DFT results

crystal, case, theory, remark, result
amorphous SiO2 with 4.1 Si-CH3 per nm², "etch step (*O)3Si(CH3) + HCl(g) → (*O)3SiCl + CH4(g) (HCl replacing CH3), at the Si that starts bonded to O at 1.61, O at 1.64, O at 1.66 and C at 1.84 Å, whose 1.84 Å bond breaks, 1.45 nm² cell", r2SCAN+rVV10, one patch of a glass that a learned potential made; one site of one small amorphous model, vacuum-aligned HOMO level of the starting slab -7.25 eV; LUMO level of the slab before the etch step (E_vac = 0) -1.11 eV; difference in outward supercell dipole between the transition state and the starting surface (TS minus surface) -0.46 e Å
"Si(100)-(2×1), with one H on each dimer atom", "reaction Si-H* + ZrCl4 → Si-Cl* + ZrHCl3 (ligand's swap with surface hydrogen), 1.18 nm² cell", r2SCAN+rVV10, "its k-points omit Γ, so the gap may be too wide", vacuum-referenced highest occupied level of the unreacted slab -5.25 eV; vacuum-aligned lowest empty level of the slab before the surface reaction -3.56 eV; vacuum-referenced highest occupied level of the reacted slab once any volatile product has desorbed -5.46 eV
amorphous Si3N4 with 4.3 NH2 and 4.3 NH per nm², "etch step (*N)3Si(NH2) + H2O(g) → (*N)2Si(NH2)(OH) + *NH (H2O breaking the Si-N back bond), at the Si that starts bonded to N at 1.73, N at 1.73, N at 1.79 and N at 1.79 Å, whose 1.79 Å bond breaks, 1.16 nm² cell", r2SCAN+rVV10, "one patch of a glass that a learned potential made; one site of one small amorphous model; the surface is metastable, as it has a lower form", vacuum-aligned HOMO level of the starting slab -4.52 eV; LUMO level of the slab before the etch step (E_vac = 0) -0.78 eV; difference in outward supercell dipole between the transition state and the starting surface (TS minus surface) -0.07 e Å; charge q on the reacting N at the TS geometry by Hirshfeld partitioning -0.33 e
"Ge(111), with one F on each top Ge atom", "etch step (*Ge)3GeF + HF(g) → (*Ge)2GeF2 + *GeH (HF breaking the Ge-Ge back bond), 1.25 nm² cell", r2SCAN+rVV10, "a structure isn't fully relaxed; its k-points omit Γ, so the gap may be too wide", vacuum-aligned HOMO level of the starting slab -7.42 eV; LUMO level of the slab before the etch step (E_vac = 0) -6.05 eV
amorphous Al2O3 surface bearing 7.2 OH groups per nm², "full inhibitor layer of hexamethyldisilazane (bound by SiMe3(NHSiMe3) + H* → SiC3H9* + SiC3H11N), inhibitor coverage 2.7 nm⁻² (molecules), 1.11 nm² cell", r2SCAN+rVV10, one patch of a glass that a learned potential made; the slab has a lower form; this layer may not form, "highest occupied Kohn-Sham eigenvalue of the slab, measured from the vacuum level -6.38 eV; conduction band minimum of the slab relative to vacuum -2.15 eV"
"(OH + H)/Si0.5Ge0.5(100) (one Si–OH and one Ge–H per dimer, alternate sides of the row)", "etch step (*Ge)(*GeH)(*Si)Si(OH) + H2O(g) → (*Ge)(*GeH)Si(OH)2 + *SiH (H2O breaking the Si-Si back bond), initial coordination shell of Si: O at 1.66 Å, Si at 2.36 Å, two Ge at 2.40 and 2.47 Å, rupture of the 2.36 Å bond, supercell area 1.22 nm²", r2SCAN+rVV10, "its k-points omit Γ, so the gap may be too wide; one random arrangement of the alloy", vacuum-aligned HOMO level of the starting slab -4.73 eV; LUMO level of the slab before the etch step (E_vac = 0) -3.24 eV